| crystal | symmetry | case | functional | remark | energy of CH4's fragments side by side in RPBE [eV] |
|---|---|---|---|---|---|
| AcCoSi | P2₁3, no. 198 | (110) facet | RPBE | on (110), C next to Ac and Co, H to Co and Si | -0.02 |